compound  space group  system  theory  remark  ⁵³Cr A-tensor principal component of smallest magnitude [MHz]  second-strongest principal component of the chromium-53 hyperfine interaction [MHz]  ⁵³Cr hyperfine tensor eigenvalue with the largest absolute value [MHz]  core-polarisation term in a_iso(⁵³Cr) [MHz]
hexagonal La2O3  P-3m1  Cr on La's site, charge -1, spin 2, about C1 symmetry, nucleus: Cr with 4 O at 2.00 to 2.11 Å, part of the defect and with the most spin  DFT-HSE06  transition-metal guests' couplings missed their lab check; the orbital term is left out, and may be large  5.97  5.98  -6.35  50.6